Q: What does r2SCAN+rVV10 give for the band of the Si-Si stretch of SiH3 bonded to Si (mixed with the motion of the slab's own bonds; one mode per cell) at the reacting site after the step Si2H6(g) → Si2H5* + H* (at the two atoms of one dimer (bare Si and bare Si)) on otherwise H-covered Si(001)-2×1 (2.4 nm² cell) (remark: the product may have lower forms)?
A: The average bond length for the stretching mode is 2.338 angstrom, the k∥ (Cartesian, interatomic, along the bond) is 9.6 eV/Å² and the fraction of the band's vibrational character from the assigned motion is 46 %.

Q: What does r2SCAN+rVV10 give for the band of the symmetric C-H stretch of CH3 bonded to C (mixed with the symmetric C-H stretch of CH2 bonded to two C; one mode per cell) at the reacting site after the step N-H* + Si(nPr)Cl3 → N-Si(nPr)Cl2* + HCl on β-Si3N4(0001) with 6.0 NH2 and 6.0 NH per nm² (1.5 nm² cell) (remark: the product may have lower forms)?
A: The average bond length for the stretching mode is 1.094 angstrom, the k∥ (Cartesian, interatomic, along the bond) is 29.5 eV/Å² and the fraction of the band's vibrational character from the assigned motion is 62 %.

Task: estimate the DFT (PBEsol) result for the band of the O-C stretch of CH3 bonded to O (mixed with the skeletal bend at Si bonded to C and three O; 2 modes per cell) at the reacting site after the step O-H* + SiPh(OMe)3 → O-SiPh(OMe)2* + MeOH on OH-terminated α-cristobalite SiO₂(101) with 4.9 single Si-OH groups per nm² (cell area 1.6 nm²) (remark: the product may have lower forms).
Answer: average bond length for the stretching mode 1.433 angstrom

Q: What does r2SCAN+rVV10 give for the band of the antisymmetric Hf-Cl stretch of Cl bonded to Hf (one mode per cell) at the reacting site after the step O-H* + HfCl4 → O-HfCl3* + HCl on Ge(100)-(2×1) with coadsorbed OH and H (one pair per dimer, all OH along one edge of the dimer row) (cell area 1.3 nm²) (remark: the product may have lower forms)?
A: The average bond length for the stretching mode is 2.410 angstrom, the k∥ (Cartesian, interatomic, along the bond) is 9.1 eV/Å² and the fraction of the band's vibrational character from the assigned motion is 79 %.

Q: What does rev-vdW-DF2 give for the band of the O-C stretch of C bonded to Mo and O (the higher in wavenumber of 2 such; one mode per cell) at the reacting site after the step Mo(CO)6 → Mo(CO)5* + CO on hydroxylated monoclinic HfO2(-111), with 2.3 terminal OH and 2.3 bridging OH per nm² (1.3 nm² cell) (remark: the product may have lower forms)?
A: The average bond length for the stretching mode is 1.172 angstrom.